DFT results

DFT-LDA gives monoclinic PtNiSiGe (Pm) (superlattice period 1 + 1) a formation energy of -0.5 eV/atom. r2SCAN+rVV10 gives monoclinic Pd₂SnPtTe₄ (Pm) (superlattice period 1 + 1) (remark: doubtful: it includes the strain energy of another functional's geometry) a formation energy of -0.2 eV/atom. PET-OMAD-S (machine-learned potential) gives orthorhombic ordered Hf₀.₅Zr₀.₅VRe (Imm2) (superlattice period 1 + 1) a formation energy of -0.3 eV/atom. r2SCAN meta-GGA predicts that CdHgZn2S2Se2 (P3m1) (3 + 3 superlattice) has a formation energy of -0.7 eV/atom. MACE-MPA-0 (machine-learned potential) gives trigonal ordered Ba₀.₅Sr₀.₅Mg₂Bi₂ (P-3m1) (superlattice period 2 + 2) a formation energy of -0.6 eV/atom. MACE-MPA-0 (machine-learned potential) predicts that tetragonal W₆ReMo (P-4m2) (superlattice period 1 + 1) has a formation energy of 0.1 eV/atom. r2SCAN+rVV10 predicts that a sheet of MoS2 (remark: doubtful: it includes the strain energy of another functional's geometry) has a formation energy of -1.0 eV/atom. PET-OMAD-S+D3(BJ) (machine-learned potential) predicts that cubic AlSb (F-43m) has a formation energy of 0.0 eV/atom. As measured, AlSb (F-43m) has a formation enthalpy of -50.2 kJ/mol (cubic, 298 K).